First-principles data

r²SCAN run on As4 Ba1 Mg2 Sr3 (space group Cm), at the lattice parameters of BaSr3Mg2P4 finished: static k value = 13.3
LAK run on Ti2RhZn (space group Fm-3m) (remark: doubtful: it includes the strain energy of another functional's geometry) finished: ΔE_f = -0.41 eV atom⁻¹